compound & space group & system & method & remark & result \\
\hline
RuNi3Al4 & Im-3m & - & PBEsol+DMFT & - & maximum dynamically screened moment of a d shell in the paramagnetic state 0.101 Bohr magnetons; maximum equal-time d-shell moment 1.349 Bohr magnetons; quasiparticle mass renormalisation 1.160 \\
Ru$_4$NiAl$_5$ & #123 & - & PBEsol+DMFT & - & maximum dynamically screened moment of a d shell in the paramagnetic state 0.137 Bohr magnetons; maximum equal-time d-shell moment 1.401 Bohr magnetons; quasiparticle mass renormalisation 1.194 \\
MnIr$_3$ & #10 & - & PBEsol+DMFT & - & maximum dynamically screened moment of a d shell in the paramagnetic state 3.031 Bohr magnetons; maximum equal-time d-shell moment 3.354 Bohr magnetons \\
Fe3Zn & P4/mmm & - & PBEsol+DMFT & - & maximum dynamically screened moment of a d shell in the paramagnetic state 1.873 Bohr magnetons; maximum equal-time d-shell moment 2.428 Bohr magnetons \\
Fe5Ru & C2/m & - & PBEsol+DMFT & - & maximum dynamically screened moment of a d shell in the paramagnetic state 2.094 Bohr magnetons; maximum equal-time d-shell moment 2.512 Bohr magnetons \\
Mn$_3$Pt$_2$ & #123 & uniaxial [100] strain of +2% & PBEsol+DMFT & not the ground state & maximum dynamically screened moment of a d shell in the paramagnetic state 3.887 Bohr magnetons; maximum equal-time d-shell moment 3.998 Bohr magnetons \\
Heusler Co2MnGa & Fm-3m & +1.5% uniaxial strain along [111] & PBEsol+DMFT & - & maximum dynamically screened moment of a d shell in the paramagnetic state 3.313 Bohr magnetons; maximum equal-time d-shell moment 3.521 Bohr magnetons \\
B2 CoFe & Pm-3m & - & PBEsol+DMFT & - & maximum dynamically screened moment of a d shell in the paramagnetic state 2.419 Bohr magnetons; maximum equal-time d-shell moment 2.682 Bohr magnetons \\